Calculated properties

According to mBEEF, CrSb3S8 [R-3m] (remark: doubtful: it includes the strain energy of another functional's geometry) has a ΔEf of -0.3 eV atom⁻¹.
At the HSE06 level, Li3PSO3 [Cm] (remark: doubtful: it includes the strain energy of another functional's geometry) shows a ΔEf of -2.1 eV atom⁻¹.
According to PBEsol, Ba₂AuN₂ [C2/c] has a ΔEf of -0.6 eV atom⁻¹.
According to MACE-MPA-0 (machine-learned potential), Fe₄Co [Fmmm] has a ΔEf of 0.0 eV atom⁻¹.
According to PBEsol, Y₂NiGe [P2₁/m] has a ΔEf of -0.7 eV atom⁻¹.
According to SevenNet-0 (machine-learned potential), Fe₂Se₂S [C2] (remark: doubtful: it relaxed to a cell whose proportions differ from the given one's by over 8%) has a ΔEf of -0.3 eV atom⁻¹.
According to HSE06, TiRu₂Ni₂Al₃ [Amm2] has a ΔEf of -0.8 eV atom⁻¹.
According to LDA, AgAu₃Sn [C2/c] (remark: doubtful: it includes the strain energy of another functional's geometry) has a ΔEf of -0.1 eV atom⁻¹.
At the MS1 level, ZrNbV₄Ir₂ [Pm] (remark: doubtful: it includes the strain energy of another functional's geometry) shows a ΔEf of -0.4 eV atom⁻¹.
At the OFR2 level, Mg2InN [P63/mmc] (remark: doubtful: it includes the strain energy of another functional's geometry) shows a ΔEf of -0.5 eV atom⁻¹.
According to PBEsol, CoNi2Si6 [C2/m] (remark: doubtful: it relaxed to a cell whose proportions differ from the given one's by over 8%) has a ΔEf of -0.5 eV atom⁻¹.
According to OFR2, Ba₂MgGa₂As₄ [C2/m] (remark: doubtful: it includes the strain energy of another functional's geometry) has a ΔEf of -0.8 eV atom⁻¹.
At the PET-OMat-S (machine-learned potential) level, CePtZn [Pnma] shows a ΔEf of -0.9 eV atom⁻¹.
According to LAK, LiMgH₃ [R3̄] (remark: doubtful: it includes the strain energy of another functional's geometry) has a ΔEf of -0.3 eV atom⁻¹.
At the PET-OMAD-S (machine-learned potential) level, Zr₆CuAs₂ [P6̄2m] shows a ΔEf of -0.7 eV atom⁻¹.
According to PBEsol, Ag₂ZnSiSe₂Te₂ [Fmm2] has a ΔEf of -0.2 eV atom⁻¹.
According to HSE06, CaLaGaS₄ [P2₁/m] has a ΔEf of -1.7 eV atom⁻¹.
According to PBEsol, V₂Fe₃NiZn₆ [I4mm] (remark: doubtful) has a ΔEf of 0.0 eV atom⁻¹.
According to PET-OMat-S (machine-learned potential), Ru2Co3Ni [P3m1] has a ΔEf of 0.1 eV atom⁻¹.
At the r²SCAN level, Pd₃Sn [I4/mmm] shows a ΔEf of -0.5 eV atom⁻¹.
In experiments on Ga2O3 (monoclinic, C2/m), the formation enthalpy is -1089.1 kJ/mol (298 K). At the LDA level, Ga₂O₃ [Pbcn] (remark: doubtful: it includes the strain energy of another functional's geometry) shows a ΔEf of -2.2 eV atom⁻¹.
According to rMS-RPBEl, Tl2CdGeSe4 [I-42m] has a ΔEf of -0.4 eV atom⁻¹.
At the r²SCAN level, LuCu₂O₄ [I4₁/a] shows a ΔEf of -1.9 eV atom⁻¹.
According to LDA, PdCu3Au [Cm] (remark: doubtful: it includes the strain energy of another functional's geometry) has a ΔEf of -0.1 eV atom⁻¹.